orthorhombic RbK2Cl3 (space group Immm), substitutional Ba on the K site, 25% Ba / DFT-r2SCAN / lattice constant a: 4.643 Å / lattice constant b: 6.533 Å / lattice constant c: 13.79 Å / mean distance from the doped site to its 6 nearest neighbours: 3.141 Å / change in volume per atom: 6.165 %
Pb2HgSnTeSe3 (space group Pm) / DFT-r2SCAN / volume: 29.3 Å³/atom